PBEsol predicts that IrCoSi₂ (P2₁) has a lowest zone-centre optic mode frequency (negative when imaginary) of 114.5 cm-1.
MACE-MPA-0+D3(BJ) (machine-learned potential) predicts that Hf2SSe3 (P3m1) has a lowest zone-centre optic mode frequency (negative when imaginary) of 23.29 cm-1.
MACE-MPA-0 (machine-learned potential) predicts that HgZnS2 (P3m1) has a lowest zone-centre optic mode frequency (negative when imaginary) of 46.24 cm-1.
SevenNet-l3i5 (machine-learned potential) gives MoMn₃O₈ (P2/m) a lowest zone-centre optic mode frequency (negative when imaginary) of 68.94 cm-1.
SevenNet-0 (machine-learned potential) predicts that Hg₂Zn₂S₃Se (P3m1) has a lowest zone-centre optic mode frequency (negative when imaginary) of 19.17 cm-1.
PET-OMat-S (machine-learned potential) gives LaGdB₈C₄ (I4/mmm) a lowest zone-centre optic mode frequency (negative when imaginary) of -111.9 cm-1.
PBEsol gives NiAs-type NiBi (P63/mmc) (+2% uniaxial strain along [0001]) a lowest zone-centre optic mode frequency (negative when imaginary) of 96.21 cm-1.
SevenNet-l3i5 (machine-learned potential) gives ordered Hf₀.₇₅Zr₀.₂₅Se₂ (Cmmm) a lowest zone-centre optic mode frequency (negative when imaginary) of -56.04 cm-1.
PET-OMAD-S (machine-learned potential) gives BaTaTe₃ (P6₃/mmc) a lowest zone-centre optic mode frequency (negative when imaginary) of -26.90 cm-1.
r2SCAN predicts that a 2D sheet of TiSnS₄ (+3% biaxial strain in its plane) has a lowest zone-centre optic mode frequency (negative when imaginary) of -119.1 cm-1.
PBE+D4 gives a 2D sheet of Sb₂Te₃ (antimony telluride) (+1% biaxial strain in its plane) a lowest zone-centre optic mode frequency (negative when imaginary) of 48.09 cm-1.
PBE predicts that HfN (hafnium nitride) (P6₃/mmc) (-2% biaxial strain in the (0001) plane) has a lowest zone-centre optic mode frequency (negative when imaginary) of 130.2 cm-1.